DFT results

Crystal & Symmetry & Case & Method & Remark & Result \\
\hline
TlHfS$_{2}$F & P2$_{1}$/m & (100) face, d$_{slab}$ = 15.0 Å & HISS+SOC & - & computed minimum direct band gap 2.683 eV \\
Co2WGe2 & Fmmm & - & r²SCAN & - & density of states within about 0.4 eV of the Fermi energy 0.743 states/eV per atom; shear modulus (VRH average) 50.15 GPa; Young's modulus (Voigt–Reuss–Hill average) 139.5 GPa; polycrystalline Poisson's ratio ν (Hill average) 0.391; longitudinal wave velocity of the polycrystalline aggregate 4.999 km/s; polycrystalline transverse sound velocity 2.116 km/s \\
Ti-Ta-Co-Pt compound TiTaCo$_{4}$Pt$_{2}$ & Pmm2 & neutral vacant Co site (site 3 of 4), 32-atom host supercell & r²SCAN & doubtful & mean radial displacement of the defect's first coordination shell (positive outward) 0.022 Å; maximum host-atom displacement 0.079 Å \\
strontium scandium antimonide (SrScSb) & I4/mmm & Sc-site Hf, substituted fraction x = 1/10 & GGA-PBEsol & - & density of states within about 0.4 eV of the Fermi energy 1.103 states/eV per atom \\